Task: estimate the r2SCAN meta-GGA result for an O atom (bonded to 3 In and 1 Ga; 3.00 Å from the defect) at an O vacancy holding one H (charge +1; as H on metal; the missing O was bonded to 1 In, 1 Ga and 1 Zn; nearest metals Ga at 1.8 Å, Zn at 1.9 Å, In at 2.2 Å, Zn at 3.2 Å and Ga at 3.2 Å) in amorphous InGaZnO4 (cooled at 270 K/ps) (remark: such values missed their lab check; a learned potential made the glass).
Answer: ¹⁷O quadrupolar coupling constant C_Q -2.58 MHz and electric field gradient asymmetry parameter 0.78